crystal; space group; case; method; remark; result
wurtzite GaN with 16.7% Mg and 16.7% Si on the cation sublattice; -; (0001)-oriented film at 0% biaxial strain, single Ga32Mg8Si8N48 special quasirandom structure; DFT-PBEsol; not checked against measurements; electromechanical coupling kt² 2.4 %
amorphous In-Ga-Zn-O (In:Ga:Zn = 4:2:3); -; "O atom (bonded to 2 In, 1 Ga and 1 Zn; 3.35 Å from the defect) at interstitial H (charge -1; as H on metal; nearest metals Zn at 1.7 Å, Zn at 1.8 Å, In at 2.4 Å, In at 3.2 Å and Ga at 3.2 Å)"; LAK on r2SCAN geometries; "such values missed their lab check; a learned potential made the glass; usually not the lowest form at this charge; includes a lasting rearrangement of the glass"; quadrupole coupling C_Q of ¹⁷O -3.53 MHz
gas-phase reaction PCl2(OMe) → PCl2 + OMe; -; -; ωB97M-V//PBE0-D3(BJ); not checked against measurements; "bond dissociation enthalpy at 298 K 364.6 kJ/mol; Gibbs energy of reaction at 298 K and 1 bar 313 kJ/mol; Gibbs energy of reaction at 500 K and 1 bar 277 kJ/mol; Gibbs energy of reaction at 700 K and 1 bar 242 kJ/mol"
wurtzite AlN with Y on 33.3% of the cation sites; -; stress-free, one quasi-random Al32Y16N48 cell, uniform polarization reversal through the layered hexagonal structure; HSE06 on r2SCAN+rVV10 geometries; -; calculated band gap (at the transition state) 2.55 eV
bare Ru(0001); -; O atom (bonded to Ru, and to 3 Ru of the surface) of intact adsorbed RuO4, coverage 0.99 per nm²; RPBE ΔSCF on r2SCAN+rVV10 geometries; "its lab check passed, but had no case like this; partly dissociated, with a bond stretched by over 18%; at best metastable, as a reacted form is lower"; core-level O 1s binding energy (from the Fermi level, calibrated to one measured line) 530.49 eV
gaseous Nb2Cl10 in the saturated vapor over solid Nb2Cl10; -; molecular crystal, space group C2/m, 3 formula units per primitive cell; PBE0-D4//rev-vdW-DF2; "the same calculation in rev-vdW-DF2 missed its lab check on differences between like compounds; melting and decomposition are ignored"; mole fraction (at the temperature where the vapor pressure is 1 Torr) 3e-05
α-aluminium oxide; #167; lead substituting for aluminum, charge -1, atom: Pb with 6 O at 2.19 to 2.47 Å, part of the defect; DFT (r2SCAN); -; Bader charge of Pb (ground state) 1.35 e
nitrided Ge(001)/GeO2 stack; -; "N atom (bonded to 3 Ge at 1.84 to 1.89 Å; 0.7 Å into the amorphous GeO2 from the interface) in a stack"; PBEsol ΔSCF on HSE06 geometries; "atoms' shifts narrowly missed their lab check; one small model of the interface"; core-level N 1s binding energy (from the valence band maximum of Ge, calibrated to one measured line) 398.00 eV
monoclinic HfO2 (P21/c) with Y on 6.25% of its metal sites, 1.56% of its O sites vacant as charge compensation and an extra 1.56% vacant without it; -; stress-free, Hf30Y2O62 SQS supercell, one configuration; HSE06 on r2SCAN+rVV10 geometries; not checked against measurements; energy relative to the polar Pca21 phase -53.2 meV per formula unit
[In(C2H7NO)(OH)(H2O)3]2+ cation in aqueous media; -; "distorted octahedral, singlet, ligand bound by 1 alcohol OH and 1 amine N, protonated at coordinated alcohol O; ligand, in any protonation state: ethanolamine"; ωB97M-V/SMD//B3LYP-D4 with no outer waters; -; "intrinsic atomic orbital charge on In 1.63 e; intrinsic atomic orbital charge on the ethanolamine ligand 0.45 e; mean intrinsic atomic orbital charge per water ligand 0.17 e; intrinsic atomic orbital charge on the hydroxide ligand -0.60 e; intrinsic atomic orbital charge on the most positive H 0.442 e"
the reaction Rh(CH3CH(CH2)CH3)F3* → RhF3* + CH3CH(CH2)CH3* on Al/Rh-terminated RhAl(110); -; -; harmonic transition-state theory on RPBE//rev-vdW-DF2; an earlier saddle may be higher; "log10 of the forward rate constant in s⁻¹ (200 °C) 1.6; log10 of the forward rate constant in s⁻¹ (300 °C) 3.6; log10 of the forward rate constant in s⁻¹ (400 °C) 5.1; log10 of the backward rate constant in s⁻¹ (300 °C, per site at unit coverages) 11.2"
pristine W(110); -; C atom (bonded to 2 H and C, and to 3 W of the surface) of intact adsorbed (2,4-dimethylpentadienyl)(ethylcyclopentadienyl)ruthenium, surface coverage 0.88 nm⁻²; r2SCAN on r2SCAN+rVV10 geometries; partly dissociated, with a bond stretched by over 18%; "Bader charge of C (ground state) -0.52 e; Bader charge of C (with the core hole, counting its charge) -1.24 e; adsorbate's gain of Bader electrons with the core hole (which overstates the charge transfer) 0.78"
an isolated pair of neutral Br and Y atoms; -; lowest electronic state found, head-on collision, by centre-of-mass energy; scalar-relativistic LDA; not checked against measurements; "distance of closest approach (at 1000 eV) 0.624 Å; distance of closest approach (at 3000 eV) 0.445 Å"
pristine GaAs(110); -; "Cl atom (bonded to Hf, and to Ga of the surface; one of 2 alike) of intact adsorbed HfCl4, surface coverage 0.74 nm⁻²"; PBEsol ΔSCF on r2SCAN+rVV10 geometries; not checked against measurements; core-level Cl 2p3/2 binding-energy shift (relative to Cl bonded to Hf in gaseous HfCl4) -2.17 eV
MgCl2(10-14); -; reaction Mg* + 2 Cl* + en(g) → Mg vacancy + MgCl2(en)(g) (en = ethylenediamine) at a top Mg atom (originally bonded to 5 Cl), 1.56 nm² cell; r2SCAN+rVV10; not checked against measurements; overall reaction energy per atom removed 1.06 eV
amorphous In-Ga-Zn oxide (In:Ga:Zn = 3:2:1); -; "O atom (bonded to 2 In and 1 Ga; 2.98 Å from the defect) at interstitial H (charge -1; as a hydroxyl; nearest metals Ga at 2.4 Å, In at 2.8 Å, In at 2.9 Å, In at 3.1 Å and Ga at 3.1 Å)"; HSE06 on r2SCAN geometries; "such values missed their lab check; a learned potential made the glass; metals trap two of the electrons, and in HSE06 such forms are almost never as stable as charge +1; includes a lasting rearrangement of the glass"; quadrupole coupling C_Q of ¹⁷O 6.19 MHz
gas-phase reaction WCl5(NiPr2) → WCl5 + NiPr2; -; -; a collision-limit estimate on PBE0-D3(BJ); "not checked against measurements; spin-orbit coupling is treated only roughly"; "log10 of an upper bound on the high-pressure rate constant in s⁻¹ (200 °C) 2.3; log10 of an upper bound on the high-pressure rate constant in s⁻¹ (300 °C) 5.5; log10 of an upper bound on the high-pressure rate constant in s⁻¹ (400 °C) 7.7"
adsorbate-free β-Si3N4(0001); -; "Si atom (in C3H8Si; bonded to 3 C, and to N of the surface) of reacted SiMe3Cl (split into C3H8Si (on N and Si), H (on N) and Cl (on Si)), surface coverage 0.67 nm⁻²"; PBEsol ΔSCF on r2SCAN+rVV10 geometries; "its lab check passed, but had no case like this; the surface is metastable, as it has a lower form; other products may be lower"; "core-level Si 2p3/2 binding energy (from the vacuum level of the adsorbate-free surface, calibrated to one measured line) 106.13 eV; core-level Si 2p3/2 binding-energy shift (relative to the substrate's own line) -0.59 eV"
gaseous InH2(AsH3); -; name: (arsine)dihydridoindium; r2SCAN-D4//ωB97X-D3(BJ); not checked against measurements; "vertical ionization energy 6.83 eV; adiabatic ionization energy 5.99 eV; vertical electron affinity 0.71 eV; adiabatic electron affinity 1.28 eV; anion vertical detachment energy 1.73 eV"
vapor-phase elimination of atomic H from SiH2(PH3) to give SiH(PH3); -; -; ωB97M-V//ωB97X-D3(BJ); not checked against measurements; bond dissociation energy at 0 K 3.24 eV
nitrogen-on-oxygen substitutional defect in amorphous indium-gallium-zinc oxide (In:Ga:Zn molar ratio of 2:1:3); -; at an O site with original bond lengths of 1.85 and 2.10 Å (Zn–O) and 2.15 Å (In–O); DD-PBE0; "a learned potential made the glass; not checked against measurements, and a related check on crystals missed; one site in one model"; "reaction energy of filling the O vacancy (negative if favourable) (from ½N2, charge 0 when empty and -1 when filled, Fermi level at the conduction band minimum) 1.00 eV; reaction energy of filling the O vacancy (negative if favourable) (from ½N2, charge +2 when empty and -1 when filled, Fermi level at the conduction band minimum) 0.48 eV"
N-incorporated SiO2 on the polar surfaces of 4H-SiC; -; "O vacancy (charge 0; 5.4 Å into the amorphous SiO2 from the interface at the Si face (0001) of 4H-SiC; nearest its centre are Si at 1.3 Å, Si at 1.4 Å and O at 2.3 Å) in a stack"; PBEsol on HSE06 geometries; "atoms' shifts narrowly missed their lab check; one small model of the interface"; "initial-state Si 2p binding-energy shift caused by the defect (mean over 2 atoms 3.9 Å from the defect's centre, the lower in value of 2 sorts there) -0.04 eV; initial-state Si 2p binding-energy shift caused by the defect (one atom 3.9 Å from the defect's centre, the higher in value of 2 sorts there) 0.07 eV"
P42/nmc ZrO2 containing 12.5 cation% La, 6.25 cation% Si and compensating vacancies on 3.12% of O sites; -; stress-free, Zr26La4Si2O62 SQS supercell, one configuration; r2SCAN+rVV10; the tetragonal cell is distorted, and is tetragonal only on average; volume per cation site 34.87 Å³
coincidence interface of Ru(0001) with bcc Ta(110); -; CSL-type match of 6:5 surface cells, in-plane rotation 19.5°, Ta strain 0.2% and -1.8%; RPBE; "not checked against measurements; an idealized interface"; work of cleaving inside the Ru, leaving its interfacial layer attached 4.03 J/m²